Simulation summary

RPBE at r2SCAN's lattice run on CuAu-I ordered GaInAs2, Si at the Ga position, In/Ga alternating (001) planes as a model of a mostly random alloy, q = +1, D_2d site symmetry finished: mean Si–As distance over 4 neighbors of the defect Si atom in a 64-site cell with one k-point = 2.407 Å